First-principles data

Task: estimate the HSE06 hybrid DFT result for the (100) surface of Zr2Te (C2/m) (7.6 Å film).
Answer: calculated electronic band gap 0.00 eV

Q: What does r2SCAN meta-GGA give for B19 IrW(110) (Pmma) (8.2 Å film)?
A: The surface energy σ is 3.50 J m-2.

Q: What does r2SCAN meta-GGA give for UZrS2Se2 (Pmn2_1)?
A: The maximum spin magnetic moment on a single atom is 1.891 μB and the E_mix (ref. USSe and ZrSSe, both Pnma) is 29.96 meV/atom.

Task: estimate the GGA-PBEsol result for Zn2Ti3N(001) (P4_132) (10.1 Å film).
Answer: electronic density of states near the Fermi level (within about 0.2 eV) 1.058 states/eV per atom